Calculated properties

Formula; Space group; System; Functional; Remark; Result
PtNiGeSi; Pmm2; -; HSE06; without LO-TO splitting; highest-frequency Γ mode without LO–TO splitting 402 cm^-1
GaAl₃P₃Sb; Pmm2; -; PBEsol; -; enthalpy of formation -0.37 eV per atom
InAlSe2; Cc; -; SevenNet-l3i5 (machine-learned potential); -; K0 21 GPa
ScGa₂AlN₄; P4̄m2; (110) in-plane biaxial strain of -2%; PBEsol; -; "strain-induced change in total energy 6.645 meV atom⁻¹; mean in-plane stress σ∥ (positive = tensile) -4.404 GPa"